Simulation summary

r2SCAN gives hcp-Ru STGB (11-24)[1-100] with Ni solute (replacing Ru at the most open boundary site, coverage of one solute atom per 0.65 nm²) (remark: this method missed its lab check) an energy change on moving the solute from a substitutional site in bulk Ru to the segregation site of -0.24 eV.
r2SCAN gives Mn at the Ru(0001)/TiN(001) coincidence interface (substitutional on Ru (1.3 Å from the interface plane, one solute per 1.01 nm²), 16:11 commensurate cells, misorientation 4.3°, TiN strains 3.1% and -0.2%) (remark: not checked against measurements; an idealized interface, with no sites tried inside the TiN) an energy change on moving the solute from a substitutional site in bulk Ru to the segregation site of -0.38 eV.